Calculated properties

We ran r2SCAN on half-Heusler YPdBi and found that its average volume per atom is 25.0 Å3/atom.
When VPt2Se4Te2 in C2/m, No. 12 (+0.8% uniaxial strain along [010]) is calculated with PBE+D3(BJ), the average volume per atom is 21.7 Å3/atom.